formula; symmetry; method; magnitude of the V quadrupole coupling constant [MHz]; V NQR frequency ν_NQR (highest line) [MHz]
TiTa2VC4; P2/m; r2SCAN; 0.856; 0.182